Ba₄BiAsO₈ [Cmmm] by evGW0@PBEsol → calculated lowest direct band-gap energy E_dir 3.321 eV
Ir2B3 [P63/mmc] by SCAN+rVV10 → average volume per atom 10.0 Å^3/atom